Computed values

compound; symmetry; theory; N(E) within ~0.2 eV of EF [states/eV per atom]; ⟨vF⟩ [10⁵ m/s]
RuNiZnGa; No. 216; LAK; 0.374; 5.747